Calculated properties

r²SCAN run on orthorhombic BaGa2Se4 [Cccm] finished: a-axis lattice constant = 6.300 angstrom, b-axis lattice constant = 11.40 angstrom, length of lattice vector c = 11.46 angstrom, density ρ = 4.780 g/cc, mean NN distance = 2.551 angstrom, average distance from Ga to its 4 nearest neighbors = 2.425 angstrom [expt.: density 4.78 g/cm³ (SrAl2Se4 type, directly measured density)]
SCAN+rVV10 run on BaPbCdO2Cl2 [Cm] finished: hole effective mass (harmonic mean over directions) = 2.055 m₀